Computed values

hydroxylated monoclinic HfO2(-111), with 2.3 terminal OH and 2.3 bridging OH per nm², surface Hf atom (bonded to 6 O, and to O of the adsorbate; 1.5 Å below the adsorbate-free surface's top heavy atom; one of 2 alike) beside the adsorbed product of the step O-H* + Hf(OtBu)4 → O-Hf(OtBu)3* + tBuOH, coverage 0.76 per nm²
functional: r2SCAN ΔSCF on r2SCAN+rVV10 geometries
remark: its lab check passed, but had no case like this; the product may have lower forms; less sure for a transition metal in a compound
core-level Hf 4f7/2 binding-energy shift (relative to the substrate's own line): 0.21 eV
initial-state part of the Hf 4f7/2 shift (relative to the substrate's own line): 0.14 eV
final-state (screening) part of the Hf 4f7/2 shift (relative to the substrate's own line): 0.07 eV

(111) facet of In2O3 in the bixbyite structure, hydroxylated to 3.4 bridging OH per nm², Hf atom (in Cl3Hf; bonded to 3 Cl, and to 2 O of the surface) of the adsorbed product of the step O-H* + HfCl4 → O-HfCl3* + HCl, surface coverage 0.56 nm⁻²
functional: PBEsol ΔSCF on r2SCAN+rVV10 geometries
remark: not checked against measurements; the product may have lower forms; less sure for a transition metal in a compound
core-level Hf 4f7/2 binding-energy shift (relative to Hf bonded to 4 Cl in gaseous HfCl4): -3.05 eV

β-Si3N4(0001) surface with 6.0 NH2 and 6.0 NH groups per nm², Hf atom (in C9H24HfN3; bonded to 3 N, and to 2 N of the surface) of the adsorbed product of the step N-H* + Hf(NEtMe)4 → N-Hf(NEtMe)3* + HNEtMe, surface coverage 0.67 nm⁻²
functional: HSE06 ΔSCF on r2SCAN+rVV10 geometries
remark: not checked against measurements; the product may have lower forms; less sure for a transition metal in a compound
core-level Hf 4f7/2 binding-energy shift (relative to Hf bonded to 4 N in gaseous Hf(NEtMe)4): -0.88 eV

hydroxylated anatase TiO2(001) surface (4.7 terminal OH/nm²), Hf atom (in Cl3Hf; bonded to 3 Cl, and to 2 O of the surface) of the adsorbed product of the step O-H* + HfCl4 → O-HfCl3* + HCl, surface coverage 0.78 nm⁻²
functional: r2SCAN ΔSCF on r2SCAN+rVV10 geometries
remark: not checked against measurements; the real surface's full reconstruction is left out; the product may have lower forms; less sure for a transition metal in a compound
core-level Hf 4f7/2 binding-energy shift (relative to Hf bonded to 4 Cl in gaseous HfCl4): -1.92 eV
initial-state part of the Hf 4f7/2 shift (relative to Hf bonded to 4 Cl in gaseous HfCl4): -0.76 eV
final-state (screening) part of the Hf 4f7/2 shift (relative to Hf bonded to 4 Cl in gaseous HfCl4): -1.16 eV

amorphous SiO2 with 4.1 Si-CH3 per nm², Hf atom (in Cl3Hf; bonded to 3 Cl, and to O of the surface) of reacted HfCl4 (split into Cl3Hf (on O) and Cl (on Si)), coverage 0.69 per nm²
functional: PBEsol ΔSCF on r2SCAN+rVV10 geometries
remark: not checked against measurements; one small patch, and a learned potential made the glass; other products may be lower; less sure for a transition metal in a compound
core-level Hf 4f7/2 binding-energy shift (relative to Hf bonded to 4 Cl in gaseous HfCl4): -1.53 eV

clean Cu(111), Hf atom (bonded to 4 O, and to 2 Cu of the surface) of intact adsorbed Hf(OMe)4, surface coverage 1.14 nm⁻²
functional: RPBE ΔSCF on r2SCAN+rVV10 geometries
remark: not checked against measurements; less sure for a transition metal in a compound
core-level Hf 4f7/2 binding-energy shift (relative to Hf bonded to 4 O in gaseous Hf(OMe)4, after adding the adsorbate-free surface's work function): -0.93 eV

a-InGaZnO4 functionalized with OH at 6.9 groups/nm², Hf atom (bonded to 3 N and 5 C, and to O of the surface) of intact adsorbed HfCp(NMe2)3, surface coverage 0.86 nm⁻²
functional: r2SCAN ΔSCF on r2SCAN+rVV10 geometries
remark: not checked against measurements; one small patch, and a learned potential made the glass; the surface is metastable, as it has a lower form; less sure for a transition metal in a compound
core-level Hf 4f7/2 binding-energy shift (relative to Hf bonded to 3 N and 5 C in gaseous HfCp(NMe2)3): 0.42 eV
initial-state part of the Hf 4f7/2 shift (relative to Hf bonded to 3 N and 5 C in gaseous HfCp(NMe2)3): 1.24 eV
final-state (screening) part of the Hf 4f7/2 shift (relative to Hf bonded to 3 N and 5 C in gaseous HfCp(NMe2)3): -0.82 eV

Ir(111), with a quarter layer of O in fcc hollows (2×2), Hf atom (bonded to 4 I, and to O and 2 Ir of the surface) of intact adsorbed HfI4, coverage 0.98 per nm²
functional: r2SCAN ΔSCF on r2SCAN+rVV10 geometries
remark: not checked against measurements; partly dissociated, with a bond stretched by over 18%; at best metastable, as a reacted form is lower; a bond of the surface opens; less sure for a transition metal in a compound
core-level Hf 4f7/2 binding-energy shift (relative to Hf bonded to 4 I in gaseous HfI4, after adding the adsorbate-free surface's work function): -2.46 eV
initial-state part of the Hf 4f7/2 shift (relative to Hf bonded to 4 I in gaseous HfI4, after adding the adsorbate-free surface's work function): -0.54 eV
final-state (screening) part of the Hf 4f7/2 shift (relative to Hf bonded to 4 I in gaseous HfI4, after adding the adsorbate-free surface's work function): -1.92 eV